First-principles data

[rev-vdW-DF2] B/WSi2(112) (tetragonal, Si-terminated), 1.2 B/nm², most stable site (remark: metastable, as a structure with a displaced host atom lies lower): maximal displacement magnitude among host atoms = 0.46 angstrom, elastic strain energy stored in the host lattice = 0.47 eV